Simulation summary

1. MoCoPt6 in P4/mmm: r2SCAN-L (remark: not the ground state) calculated VBM–CBM gap 0.00 eV
2. MgAuSb in F-43m: TM calculated VBM–CBM gap 0.00 eV
3. Sc3Hf2ZrRu3Ir3 in Imm2: HISS calculated VBM–CBM gap 0.00 eV
4. Sr3MoO6 in C2/m, -0.75% uniaxial strain along [010]: GW (G0W0@r2SCAN) calculated VBM–CBM gap 3.92 eV
5. Zr3Se5Te in R3, -4.5% biaxial strain in the (0001) plane, other dimensions held: HSE06+D3(BJ) calculated VBM–CBM gap 0.00 eV
6. SrSnHf2O6 in R3: SCAN calculated VBM–CBM gap 3.40 eV
7. Sc4RhNi2Zn in R-3m: hybrid DFT (HSE06) calculated VBM–CBM gap 0.00 eV
8. RbCuMnTe2 in I-4m2, -1.2% uniaxial strain along [001]: hybrid DFT (HSE06) calculated VBM–CBM gap 1.78 eV